First-principles data

[DFT-r2SCAN] RuAl6 (space group Cmcm, orthorhombic), Sb substituting for Al (site 3 of 3), 1 in 24: lattice constant a = 7.476 Å, lattice constant b = 6.591 Å, lattice constant c = 8.977 Å, mean distance from the doped site to its 11 nearest neighbours = 2.953 Å, change in volume per atom = 1.991 %
[DFT-r2SCAN] YPdAu4 (space group R3m, rhombohedral): lattice constant a = 5.439 Å, lattice constant c = 13.32 Å